crystal & symmetry & case & method & remark & result & observed \\
\hline
face-centered cubic elemental lithium & - & +3% (111) biaxial strain & PET-MAD-S 1.6 (machine-learned potential) & - & energy relative to the unstrained cell 3.811 meV/atom; mean in-plane stress, positive in tension 0.929 GPa & - \\
manganese diboride & P6/mmm & - & DFT (PBE) & not the ground state & elastic constant C12 167.2 GPa; elastic constant C13 119.0 GPa; elastic constant C33 396.4 GPa; elastic constant C44 132.9 GPa; largest spin moment on one atom 1.820 μB; Poisson's ratio (Hill average) 0.230 & ordered moment 2.6 μB (for Mn, 77 K) \\
RhCu₂Al₆ & C2/m & P = 15 GPa & DFT (PBE) & - & lattice constant a 7.898 Å; lattice constant b 5.672 Å; lattice constant c 6.346 Å; density 4.882 g/cm³; mean distance to the nearest neighbour 2.415 Å & - \\
HfZrCN & P4/mmm & - & BLYP & - & density of states within about 0.2 eV of the Fermi level 0.251 states/eV per atom; mean Fermi velocity 8.155 10⁵ m/s & - \\
inverse perovskite Ba₃PbO & Pm3̄m & - & DFT (PBEsol) & - & bulk modulus 39 GPa & - \\
CuPbP₂ & I4̄2d & - & DFT (PBE) & - & density of states within about 0.2 eV of the Fermi level 0.515 states/eV per atom & - \\
YScTa2O8 & P2 & -0.75% uniaxial strain along [100] & MACE-MPA-0 (machine-learned potential) & - & energy relative to the unstrained cell 0.336 meV/atom; uniaxial stress, positive in tension -1.123 GPa & - \\
AlMoCo₆ & P4/mmm & - & TPSS & - & density of states within about 0.2 eV of the Fermi level 1.151 states/eV per atom; spin polarisation near the Fermi level -48.44 %; largest spin moment on one atom 1.308 μB & - \\
TaNbC & P3m1 & -3% biaxial strain in the (11-20) plane & DFT (PBEsol) & - & volume 13.2 Å³ per atom & - \\
MnSiSb2 & P3m1 & -1.5% biaxial strain in the (0001) plane & DFT (PBE) & - & density of states within about 0.2 eV of the Fermi level 0.491 states/eV per atom; mean Fermi velocity 3.995 10⁵ m/s; spin polarisation near the Fermi level -43.73 %; largest spin moment on one atom 3.210 μB & - \\
W2MoTaS8 & P-6m2 & - & rev-vdW-DF2 & doubtful: it includes the strain energy of another functional's geometry & energy of formation -1.03 eV per atom & - \\
AlNbC₂ & P3m1 & - & DFT (PBEsol) & - & energy of formation 0.10 eV per atom & - \\
Sn₄S₃Se₄Te & P3m1 & uniaxial [0001] strain of +1.5% & r2SCAN+D3(BJ) & - & mean transverse strain -0.105 % & - \\
ScGaAs₂ & R3̄m & - & PW91 & - & density of states within about 0.2 eV of the Fermi level 0.435 states/eV per atom; mean Fermi velocity 4.904 10⁵ m/s & - \\
MgHg₂Zn₃Se₆ & P31m & - & DFT-LDA & - & computed band gap 0.48 eV & - \\
HfZr₃C₂N₂ & Cm & - & TPSS & doubtful: it includes the strain energy of another functional's geometry & energy of formation -1.51 eV per atom & - \\